Compound  Space group  System  Theory  Result
MgMoF6  R-3  -  M06-SX  maximum local spin moment 1.754 Bohr magnetons
ZrTi3C2S2  P3m1  neutral C-on-S antisite (next to 6 Ti), 32-atom cell  PBEsol  DOS near E_F (about ±0.4 eV) 0.303 states/eV per atom